Simulation summary

Zn2Mg2BaSi3 in P-4m2, no. 115, lanthanum at the barium position (LaBa), on 1 of 4 sublattice sites by PBEsol -> density of electronic states g(E) within roughly 0.4 eV on either side of the Fermi level 0.190 states/eV per atom
PdNi in P-3m1, (10-10) surface, 4.6 Å film by LDA (remark: doubtful: it includes the strain energy of another functional's geometry) -> surface formation energy 2.19 J m-2
AlGaO3 in R-3, no. 148, (0001)-oriented surface, 8.9 Å slab by MACE-MPA-0 (machine-learned potential) -> surface formation energy 1.00 J m-2
HfZrS2Te2 in Pm, neutral Hf vacancy (site 2 of 2), 24-atom cell, from the pure elements by LAK (remark: doubtful: it includes the strain energy of another functional's geometry) -> E_form 4.50 eV